| crystal | space group | case | method | remark | ω_max(Γ) [cm⁻¹] |
|---|---|---|---|---|---|
| MgCa₄O₅ | I4/m | - | GGA-PBEsol | without LO-TO splitting | 445 |
| SnSiC | P3̄m1 | +3% [11̄00] uniaxial strain | r²SCAN | without LO-TO splitting | 834 |